Simulation summary

We ran DFT-HSE06 on Mn substituting for Co (9-fold site) in Y6Co2Zn in Immm (1 in 8) (remark: doubtful: the cell isn't fully relaxed) and found that its energy of substitution is -2.81 eV. When Au_{Rh} (site 1 of 3) in Rh5La2B4 in Fmmm (1 in 15) is calculated with r²SCAN+rVV10, the energy of substitution is 1.98 eV. When Hf_{Zr} (site 3 of 5) in Zn3Zr12Sc in P4/mmm (1 in 24) is calculated with SOGGA (remark: doubtful: it includes the strain energy of another functional's geometry), the energy of substitution is 0.11 eV. When Hf_{Sc} in Zn2Ag3Sc in P63/mmc (1 in 6) is calculated with PET-MAD-S 1.6 (machine-learned potential), the energy of substitution is 0.76 eV.